DFT results

MgV$_4$S$_8$ [F-43m, no. 216], (001) face, 4.9 Å film
functional: PBEsol+DMFT
largest long-lived d-shell local moment in the paramagnetic state: 1.207 μ_B
largest instantaneous d-electron local moment: 2.033 μ_B
mass enhancement m*/m: 2.485

Co$_2$NiCu$_2$ [R-3m, no. 166]
functional: PBEsol+DMFT
largest long-lived d-shell local moment in the paramagnetic state: 0.961 μ_B
largest instantaneous d-electron local moment: 1.646 μ_B
mass enhancement m*/m: 2.509

C38-type MnAlGe
functional: PBEsol+DMFT
largest long-lived d-shell local moment in the paramagnetic state: 2.126 μ_B
largest instantaneous d-electron local moment: 2.695 μ_B

Ti$_8$AgAuGa$_6$ [I4/mmm, no. 139]
functional: PBEsol+DMFT
largest long-lived d-shell local moment in the paramagnetic state: 0.310 μ_B
largest instantaneous d-electron local moment: 1.679 μ_B
mass enhancement m*/m: 1.298

Ru$_2$Co$_3$Ni$_5$ [P3m1, no. 156], platinum replacing nickel (PtNi) (site 4 of 5), 20% Pt
functional: PBEsol+DMFT
largest long-lived d-shell local moment in the paramagnetic state: 1.149 μ_B
largest instantaneous d-electron local moment: 1.733 μ_B

CoSn$_2$ [I4/mcm, no. 140]
functional: PBEsol+DMFT
largest long-lived d-shell local moment in the paramagnetic state: 0.179 μ_B
largest instantaneous d-electron local moment: 1.392 μ_B

LaNi2Ga [P63/mmc]
functional: PBEsol+DMFT
largest long-lived d-shell local moment in the paramagnetic state: 0.062 μ_B
largest instantaneous d-electron local moment: 0.995 μ_B
mass enhancement m*/m: 1.209

Ca$_2$RuGa [R3m, no. 160]
functional: PBEsol+DMFT
largest long-lived d-shell local moment in the paramagnetic state: 0.089 μ_B
largest instantaneous d-electron local moment: 1.358 μ_B
mass enhancement m*/m: 1.081

Ti6CO2 [P-31m], neutral O vacancy, 27-atom cell
functional: PBEsol+DMFT
largest long-lived d-shell local moment in the paramagnetic state: 0.140 μ_B
largest instantaneous d-electron local moment: 1.617 μ_B

Ba2LaRuO6 [R-3], vanadium dopant on a Ru site, 1 in 4
functional: PBEsol+DMFT
remark: not the ground state
largest long-lived d-shell local moment in the paramagnetic state: 2.391 μ_B
largest instantaneous d-electron local moment: 2.705 μ_B

NiCu$_3$Al$_2$ [P3m1, no. 156], silicon replacing aluminum (SiAl) (site 3 of 4), 25% Si
functional: PBEsol+DMFT
largest long-lived d-shell local moment in the paramagnetic state: 0.307 μ_B
largest instantaneous d-electron local moment: 1.019 μ_B

Mn2CoAl [F-43m], Au substituting for Co, 12.5% Au
functional: PBEsol+DMFT
largest long-lived d-shell local moment in the paramagnetic state: 3.308 μ_B
largest instantaneous d-electron local moment: 3.523 μ_B

CrZnSF$_5$ [P1, no. 1], neutral vacant fluorine site (VF) (site 8 of 10), 32-atom cell
functional: PBEsol+DMFT
largest long-lived d-shell local moment in the paramagnetic state: 3.198 μ_B
largest instantaneous d-electron local moment: 3.312 μ_B

TiFeSi [P-62m], V substituting for Ti, 1 in 9
functional: PBEsol+DMFT
largest long-lived d-shell local moment in the paramagnetic state: 0.805 μ_B
largest instantaneous d-electron local moment: 1.924 μ_B

TaNi2Ga [Fm-3m], (110) surface, 4.2 Å film
functional: PBEsol+DMFT
largest long-lived d-shell local moment in the paramagnetic state: 0.035 μ_B
largest instantaneous d-electron local moment: 1.045 μ_B
mass enhancement m*/m: 1.118

TaFe$_4$Zn [F-43m, no. 216], neutral vacant tantalum site (VTa), 24-atom cell
functional: PBEsol+DMFT
largest long-lived d-shell local moment in the paramagnetic state: 1.315 μ_B
largest instantaneous d-electron local moment: 2.129 μ_B

β1-Cu$_3$Al, palladium replacing aluminum (PdAl), 1 in 8
functional: PBEsol+DMFT
largest long-lived d-shell local moment in the paramagnetic state: 0.016 μ_B
largest instantaneous d-electron local moment: 0.593 μ_B

MnNi$_3$Ga$_2$ [P-3m1, no. 164], (10-10) face, 10.5 Å film
functional: PBEsol+DMFT
largest long-lived d-shell local moment in the paramagnetic state: 3.617 μ_B
largest instantaneous d-electron local moment: 3.757 μ_B

Ni$_3$InAl$_2$ [P4/mmm, no. 123]
functional: PBEsol+DMFT
largest long-lived d-shell local moment in the paramagnetic state: 0.044 μ_B
largest instantaneous d-electron local moment: 0.942 μ_B
mass enhancement m*/m: 1.173

BaCoTaO$_5$ [C2/c, no. 15]
functional: PBEsol+DMFT
largest long-lived d-shell local moment in the paramagnetic state: 3.692 μ_B
largest instantaneous d-electron local moment: 3.729 μ_B

HfCoSi [Pnma, no. 62], tungsten replacing hafnium (WHf), 25% W
functional: PBEsol+DMFT
largest long-lived d-shell local moment in the paramagnetic state: 0.184 μ_B
largest instantaneous d-electron local moment: 1.405 μ_B

cubic Hf3N4 [I-43d], Mn substituting for Hf, 8.33% Mn
functional: PBEsol+DMFT
largest long-lived d-shell local moment in the paramagnetic state: 3.406 μ_B
largest instantaneous d-electron local moment: 3.613 μ_B

TiMn2Co6As6 [R-3]
functional: PBEsol+DMFT
largest long-lived d-shell local moment in the paramagnetic state: 3.526 μ_B
largest instantaneous d-electron local moment: 3.684 μ_B

Cu$_2$ZnSnS$_4$ [I-4, no. 82], titanium replacing zinc (TiZn), 1 in 5
functional: PBEsol+DMFT
largest long-lived d-shell local moment in the paramagnetic state: 1.596 μ_B
largest instantaneous d-electron local moment: 2.026 μ_B